Computed values

| compound | symmetry | theory | result |
|---|---|---|---|
| Ni2FeSbO6 | R3 | r2SCAN+U | largest atomic moment 3.96 μB; magnetisation 0.55 T; lead of parallel spins over the best other order -41 meV per magnetic atom |
| O6Sc3Y | No. 206 | r2SCAN | mean surface energy of the equilibrium shape 1.072 J/m²; share of the equilibrium shape on its main form of face 100 %; flatness of the equilibrium shape 1; elongation of the equilibrium shape 1; sphericity of the equilibrium shape 0.85; formation energy of a 5 nm particle -3.710 eV per atom |